Computed values

Crystal  Space group  System  Theory  Remark  Result
F interstitial in amorphous In-Ga-Zn-O (In:Ga:Zn = 2:2:1)  -  fluoride site at q = -1, F–In bond lengths 2.13 and 2.14 Å, Fermi level at the CBM, referenced to ½F2  DD-PBE0  a learned potential made the glass; not checked against measurements; one site in one model  energy of formation for charge state -1 -3.64 eV
Ru (0001), bare  -  tetrakis(tert-butoxo)hafnium adsorbed on a full inhibitor layer of butanethiol (bound by BuSH → C4H9S* + ½ H2; 5.7 per nm²), surface cell area 1.57 nm²  optB88-vdW//r²SCAN+rVV10  not checked against measurements  molecular ΔE_ads (negative for binding) -1.08 eV
Ir(111)-(2×2) with 0.25 ML of O in fcc sites  -  C atom (bonded to 3 H and C; one of 2 alike) of intact adsorbed acetone, θ = 0.98 nm⁻²  r²SCAN on r²SCAN+rVV10 geometries  -  C Bader charge (ground state) -0.03 e; Bader atomic charge q(C) in the core-hole final state, hole charge counted -1.15 e; ΔN_Bader of the adsorbate (core-hole state minus ground state, overestimates charge transfer) 0.46; range of initial-state C 1s core-level shifts among like atoms (max − min) 0.24 eV
monoclinic Ga2O3  -  V_Ga defect, defect charge +2, S = 3/2, Ga position (4 × O, d_avg = 1.84 Å), ~C1 point symmetry  PBEsol on HSE06 geometries  a lower, rearranged state exists; the state is in doubt; the ground state is unsure  sum of Ga atomic spin populations -0.03 electrons; sum of O atomic spin populations 3.03 electrons
rutile TiO2 with 2 Al for Ti and 1 O vacancy in 16 formula units  -  one quasi-random cell, stress-free, space group Cm  r²SCAN+rVV10  not checked against measurements  O character of the VBM 0.98; proportion of the conduction band edge derived from titanium states 0.95
otherwise Cl-passivated Ge(001)-2×1 surface  -  reaction SiH2Cl2(g) → SiH2Cl* + Cl* (dissociative adsorption) at the two atoms of one dimer (bare Ge and bare Ge), 2.56 nm² supercell  transition-state theory on RPBE//r²SCAN+rVV10  r2SCAN+rVV10 missed its lab check on barriers  log10 r (r in s⁻¹ per free site), from the gas phase at 1 Torr and 300 °C -6.0; log10 r (r in s⁻¹ per free site), from the gas phase at 1 Torr and 400 °C -4.9; log10 r (r in s⁻¹ per free site), from the gas phase at 1 Torr and 500 °C -4.1
diamond cubic Si  -  Fe_i-B_Si pair, charge 0, spin 3/2, about C3v symmetry, nucleus: Si with 4 Si at 2.36 to 2.47 Å and 1 Fe at 2.41 Å, 2.41 Å from the atom with the most spin, mean of 3 alike  HSE06  the isotropic part lacks core polarization  ²⁹Si HFC Axx (principal value of smallest magnitude) -1.06 MHz; middle principal silicon-29 HFC value by magnitude -3.88 MHz; largest-magnitude principal value of the ²⁹Si hyperfine tensor -6.93 MHz
an O vacancy near the interface of amorphous SiO2 on amorphous InGaZnO4 (model 2)  -  6.6 Å into the amorphous InGaZnO4 from interface 1, total charge +1, reaction: H in the O vacancy → the vacancy + H on a nearby anion  r²SCAN + transition-state theory with a kT/h prefactor  one path at one site in one model; not checked against measurements  common logarithm of the forward rate coefficient in s⁻¹, with zero-point correction, at 125 °C -4.0; common logarithm of the forward rate coefficient in s⁻¹, with zero-point correction, at 400 °C 3.1
NiSi2  Fm-3m  free-standing 1.14 nm thick (110) film, 6 atomic layers  r²SCAN  -  g(EF), electronic density of states per atom at the Fermi level 0.214 states/(eV atom)
gas-phase dissociative electron attachment e⁻ + Hf(NMe2)4 → Hf(NMe2)3 + NMe2⁻  -  -  B2GP-PLYP-D3(BJ)//ωB97X-D3(BJ)  not checked against measurements  thermochemical reaction threshold ΔE(0 K) 3.73 eV
gaseous SnF3(NMe3)  -  name: trifluoro(trimethylamine)tin  ωB97M-V//ωB97X-D3(BJ)  not checked against measurements  adiabatic electron affinity (anion is a weakly bound complex of fragments) 3.21 eV
fluorine-functionalized amorphous Al2O3 at a coverage of 7.2 F/nm²  -  (dimethylamino)trimethylsilane adsorbed, 1.11 nm² supercell, gas pressure 10 Pa  transition-state theory on r²SCAN+rVV10  not checked against measurements; one patch of a glass that a learned potential made; the slab has a lower form  log10 of the equilibrium site occupancy (fraction of sites) by the intact molecule at 250 °C, neglecting reactions 0.0
fluorine-doped silicate glass (SiOF) with 7 at% F (Si36F8O68 supercell)  -  one He atom  r²SCAN on r²SCAN+rVV10 geometries  not checked against measurements; the glass is a bond-switching model  activation energy for permeation, from the gas phase to the top of the easiest path through the glass (median of 5 cells) 0.19 eV; median diffusion barrier over 5 cells (highest point on the lowest-barrier path through the glass, relative to the lowest-energy site) 0.20 eV
beta-Si3N4  -  O_i-P_Si pair, charge 0, spin 1/2, about Cs symmetry, nucleus: Si with 4 N at 1.72 to 1.73 Å, 1.72 Å from the atom with the most spin, mean of 2 alike  DD-PBE0 on HSE06 geometries  -  atomic spin population (Voronoi partitioning) 0.010 electrons
tetragonal HfO2 in P42/nmc with Al at 12.5% and Ge at 6.25% of the cation sites and O vacancies at 3.12% of the O sites for charge neutrality  -  σ = 0, single SQS configuration, Hf26Al4Ge2O62  r²SCAN+rVV10  the tetragonal cell is distorted, and is tetragonal only on average  theoretical density 9.466 g/cm³; effective polar phonon frequency 287 1/cm
hafnon (HfSiO4)  -  V_Si defect, charge -3, spin 1/2, about Cs symmetry, nucleus: Hf with 8 O at 1.97 to 2.42 Å, 2.13 Å from the atom with the most spin  PBEsol on HSE06 geometries  this charge is never the stable one; the isotropic part lacks core polarization  ¹⁷⁷Hf isotropic hyperfine parameter a_iso 2.63 MHz; dipolar ¹⁷⁷Hf hyperfine coupling constant T (A∥ = a_iso + 2T) 1.58 MHz